At the GGA-PBE level, m-hafnia shows a mh* (harmonic average over directions) of 2.399 m0. According to r²SCAN, monoclinic InAlPAs (space group Pm) (-1.5% [010] uniaxial strain) has a mh* (harmonic average over directions) of 0.238 m0, an E(ε) − E(0) of 1.801 meV per atom and a σ (uniaxial, tension positive) of -1.598 GPa. According to LDA, rhombohedral Ag2TaNbO6 (space group R3) has a mh* (harmonic average over directions) of 1.810 m0. At the AM05 level, tetrarooseveltite (bismuth(III) arsenate) ((001) in-plane biaxial strain of -1%) shows a mh* (harmonic average over directions) of 1.008 m0. According to AM05, orthorhombic strontium stannate (space group Imma) (remark: doubtful) has a mh* (harmonic average over directions) of 1.849 m0. According to rVV10, cubic Mg4ZrN4 (space group P-43m) has a mh* (harmonic average over directions) of 1.255 m0. At the PBE+D2 level, Ge4SSe2Te (space group Pm) (+3.6% uniaxial strain along [100]) shows a mh* (harmonic average over directions) of 0.764 m0. According to GGA-PBE, orthorhombic Sc2InAlN4 (space group Cmmm) has a mh* (harmonic average over directions) of 0.292 m0, a Hill shear modulus of 133.2 GPa and an E_VRH of 325.1 GPa. According to MS2, rhombohedral MgCdSn2O6 (space group R3) has a mh* (harmonic average over directions) of 2.229 m0. At the GGA-PBE level, rhombohedral BiSbSe2Te (space group R3m) shows a mh* (harmonic average over directions) of 0.125 m0. At the LDA level, tetragonal MgSnO2 (space group P4mm) shows a mh* (harmonic average over directions) of 3.110 m0. At the GGA-PBE level, monoclinic SnSi5Ge6 (space group Cm) (-1.2% [100] uniaxial strain) (remark: doubtful: the gap is so narrow that the bands may be inverted) shows a mh* (harmonic average over directions) of 0.103 m0. According to mBJ, monoclinic MgCdZn4O6 (space group Cm) (uniaxial [010] strain of -2.4%, laterally clamped) has a mh* (harmonic average over directions) of 1.162 m0. At the AM05 level, tetragonal Sc2O2Se (space group I4/mmm) shows a mh* (harmonic average over directions) of 0.473 m0, a Hill shear modulus of 33.40 GPa, an E_VRH of 90.22 GPa, a C11 of 237.0 GPa and a C12 of 59.10 GPa. According to GGA-PBE, monoclinic ordered Zr0.25Ti0.75O2 (space group Cm) (remark: doubtful) has a mh* (harmonic average over directions) of 4.564 m0. At the PBEsol+D3(BJ) level, CaSO4 (space group F-43m) (-1% uniaxial strain along [111]) (remark: doubtful) shows a mh* (harmonic average over directions) of 3.429 m0.